Calculated properties

When a Mg dopant on a La site in LaInS₃ [Pnma] is calculated with r²SCAN with HSE06 band edges, the (+/-) thermodynamic transition level above the valence band edge is 0.83 eV and the (+/-) thermodynamic transition level below the conduction band edge is 0.96 eV.

When Li on Mg's site in SrMgB2O5 [P21/c] (in the growth that favours it most) is calculated with r²SCAN with HSE06 band edges (remark: further charges may be stable), the defect formation energy at mid-gap is 0.06 eV.

When a (210)-oriented B20 RhSi surface [P2₁3] (terminated by Si over Si) is calculated with DFT-r2SCAN, the perpendicular relaxation of the outermost silicon atoms away from the slab's central plane is -0.29 Å.

When a (010)-oriented CuCo₃(PO₄)₄ surface [Pm] (terminated by 2 O over Co₂P₂O₄, 2 O and 2 O, from the bulk band edges) is calculated with DFT-HSE06, the electron affinity χ is 7.80 eV.

When ordered Sn₀.₂₅Ge₀.₇₅Te [Pmmm] is calculated with r²SCAN+rVV10, the DOS at the Fermi level (SOC included) is 0.01 per eV per atom.

We ran DFT-HSE06 on a (001)-oriented Ba₂GdCl₇ surface [P2₁/c] (terminated by Cl over Ba, Cl and Cl, from the bulk band edges) and found that its IP is 7.50 eV.

We ran r²SCAN with HSE06 band edges on N vacancy in Mg2PN3 [Cmc21] (site 8b at 0.14 0.2 0.55, in the growth that favours it most) (remark: further charges may be stable) and found that its defect formation energy ΔHD,q (q = +3, EF = EV) is -0.10 eV, its defect formation energy ΔHD,q (q = +2, EF = EV) is -0.23 eV, its defect formation energy ΔHD,q (q = +1, EF = EV) is 0.01 eV, its defect formation energy ΔHD,q (q = 0, EF = EV) is 3.30 eV, its defect formation energy ΔHD,q (q = -1, EF = EV) is 7.43 eV and its defect formation energy ΔHD,q (q = -2, EF = EV) is 11.85 eV.

We ran DFT-r2SCAN on the (011) surface of V4WMo3 [Pmmm] (ending in VW over VMo and, on the other side, ending in VMo over VMo and VMo) and found that its average surface energy is 3.30 J m-2 and its mean tensile surface stress τ (in-plane average) is 2.5 N/m.

We ran r²SCAN with HSE06 band edges on an Al dopant on a Hf site in tetragonal HfO₂ and found that its (+/-) thermodynamic transition level above the valence band edge is 1.36 eV and its (+/-) thermodynamic transition level below the conduction band edge is 5.01 eV.

We ran DFT-r2SCAN on a (102̄)-oriented monoclinic PrAl₃(BO₃)₄ surface (terminated by O (out of 3 O) over half a layer of B₄O₆, 2 O (out of 3 O) and PrAl₃) and found that its surface energy is 1.54 J m-2.

We ran r²SCAN with HSE06 band edges on a N dopant on a Te site in Cu₂CdSiTe₂S₂ [Fmm2] (in the growth that favours it most) and found that its defect formation energy ΔHD,q (q = 0, EF = EV) is 2.94 eV and its defect formation energy ΔHD,q (q = -1, EF = EV) is 3.07 eV.

We ran r²SCAN+rVV10 with HSE06 band edges on a F dopant on a S site in CdGaSbS [R3m] (in the growth that favours it most) and found that its defect formation energy ΔHD,q (q = +1, EF = EV) is 0.89 eV and its defect formation energy ΔHD,q (q = -1, EF = EV) is 1.87 eV.